Relaxed structures from a DFT study of Hf on Y's site next to Zr on Y's site in Y2O3 (Ia-3); on the Y site with 6 O at a mean 2.28 Å and the Y site with 6 O at a mean 2.28 Å

They can include metastable forms, forms that only their symmetry keeps from distorting, and reference structures, such as a clean host or a free molecule. Many lattices were held, and may come from another functional. Learned potentials proposed many of the starting structures, and made any amorphous part.

A supercell with the defect (1 Hf, 96 O, 62 Y and 1 Zr atoms, charge +1, net moment 1 μB), relaxed in HSE06:
160
Lattice="0 -10.6089 -10.6089 -10.6089 10.6089 0 10.6089 0 -10.6089" pbc="T T T"
O 6.795 -6.679 -20.169
O 9.564 -9.12 -19.844
O 1.384 -1.045 -19.724
Y 7.617 -5.312 -18.551
Y -2.311 0 -18.568
Y 5.304 -2.655 -18.218
Y 0 2.656 -18.22
O 9.236 -6.352 -17.388
O 3.921 -4.257 -17.395
O 1.368 1.046 -17.369
O 6.361 -6.812 -17.278
O 1.046 -3.81 -17.285
O -1.054 -1.479 -17.251
O 6.791 -3.924 -16.96
O 3.808 -1.375 -16.956
O -1.501 1.386 -16.994
Y -0.002 -5.299 -15.912
Y 5.315 -5.316 -15.918
Y 2.644 -2.987 -15.901
Y -2.668 -2.298 -15.917
Y -0.06 0.07 -15.856
Y 2.657 2.314 -15.909
Y 8.017 -7.648 -15.839
O 3.819 -6.689 -14.865
O -1.492 -3.905 -14.861
O 9.118 -3.906 -14.87
O 1.449 -1.368 -14.811
O -3.852 1.312 -14.843
O 4.253 -3.818 -14.53
O 6.344 -1.491 -14.536
O -4.204 -1.38 -14.48
O 1.089 1.502 -14.49
O -0.992 3.894 -14.524
O 3.909 -9.561 -14.428
O 6.696 -6.376 -14.415
O 1.369 -4.246 -14.404
O 3.922 1.039 -14.407
O -1.472 -1.024 -14.344
Y 5.296 -7.955 -13.618
Y -0.035 -2.652 -13.595
Y -2.303 -5.313 -13.261
Y 2.998 -5.305 -13.263
Y 2.284 0.011 -13.253
Y 7.606 0 -13.262
Zr -2.967 0.08 -13.348
Y -2.296 5.305 -13.265
Y -0.002 -7.959 -12.909
Y 5.301 -2.657 -12.916
Y -5.286 -2.633 -12.921
Y -0.105 2.576 -12.946
O 1.387 -6.351 -12.092
O 6.682 -4.261 -12.102
O -3.912 -4.232 -12.099
O 3.884 -1.053 -12.099
O -6.665 -1.037 -12.099
O -4.151 1.43 -12.079
O 1.365 4.206 -12.119
O 4.277 -6.817 -11.987
O -1.035 -3.83 -11.986
O -1.396 0.763 -11.95
O 6.343 1.485 -11.99
O 4.251 3.811 -11.984
O -1.044 6.776 -11.992
O 0.917 -1.41 -11.913
O 6.781 -1.384 -11.652
O -3.724 -1.31 -11.74
O -1.501 3.857 -11.659
O 1.489 -9.23 -11.65
O -1.489 -6.685 -11.649
O 3.805 -3.925 -11.648
O 1.345 1.302 -11.527
Y 2.657 -7.614 -10.607
Y -5.304 -5.297 -10.608
Y 0.002 -5.312 -10.606
Y -2.637 -2.984 -10.642
Y -7.955 -2.304 -10.609
Y 2.649 -2.295 -10.618
Y -5.284 -0.018 -10.625
Hf -0.008 -0.027 -10.598
Y 5.302 0.004 -10.612
Y -2.639 2.257 -10.603
Y 7.955 2.302 -10.608
Y 2.63 2.999 -10.603
Y -5.296 5.297 -10.613
Y 0.004 5.288 -10.623
Y -2.65 7.604 -10.609
Y -0.002 10.607 -10.606
O -1.393 -1.334 -9.658
O 1.492 -3.896 -9.564
O -6.76 1.373 -9.582
O 3.81 1.384 -9.578
O -3.796 3.896 -9.575
O 1.485 6.684 -9.57
O -1.489 9.223 -9.554
O -0.913 1.39 -9.296
O 1.053 -6.787 -9.227
O -4.244 -3.792 -9.241
O -6.33 -1.48 -9.239
O 4.218 -1.494 -9.233
O 1.316 -0.933 -9.206
O 1.04 3.821 -9.225
O -4.262 6.787 -9.231
O -1.377 -4.226 -9.116
O -3.885 1.036 -9.141
O 6.676 1.038 -9.123
O -6.673 4.254 -9.118
O 3.915 4.261 -9.128
O -1.378 6.343 -9.125
Y 0.012 -2.657 -8.317
Y -5.296 2.648 -8.307
Y 5.313 2.663 -8.301
Y -0.002 7.961 -8.294
Y 2.316 -5.303 -7.955
Y -7.613 0.004 -7.951
Y -2.283 -0.018 -7.956
Y 2.993 0.027 -7.968
Y -2.996 5.303 -7.96
Y 2.304 5.315 -7.955
Y 0.022 2.655 -7.609
Y -5.314 7.952 -7.618
O -3.916 -1.038 -6.808
O 1.38 1.045 -6.79
O -1.374 4.256 -6.799
O -6.68 6.35 -6.792
O -3.942 9.559 -6.788
O 1.059 -3.791 -6.7
O -1.047 -1.491 -6.714
O -6.349 1.492 -6.687
O 4.247 1.488 -6.693
O -4.254 3.817 -6.689
O 3.798 -1.376 -6.365
O -1.496 1.381 -6.395
O -9.108 3.934 -6.354
O 1.483 3.923 -6.35
O -3.813 6.693 -6.348
Y 0.008 -5.285 -5.31
Y -2.656 -2.303 -5.305
Y -5.305 0.002 -5.303
Y 0 0 -5.302
Y 5.27 -0.004 -5.318
Y 2.645 2.307 -5.299
Y -2.652 3 -5.31
Y -5.302 5.305 -5.303
Y -7.953 7.615 -5.301
O 1.485 -1.373 -4.264
O -3.812 1.38 -4.264
O -6.786 3.933 -4.256
O 1.034 1.489 -3.924
O -1.044 3.819 -3.926
O -6.318 6.823 -3.928
O -1.383 -1.037 -3.826
O -3.918 4.26 -3.815
O -9.216 6.368 -3.815
Y 0 -2.649 -3.001
Y -5.303 2.656 -2.997
Y 2.299 0.002 -2.649
Y -7.619 5.297 -2.647
O -1.383 1.041 -1.489
O -9.559 9.118 -1.38
O -6.784 6.693 -1.052
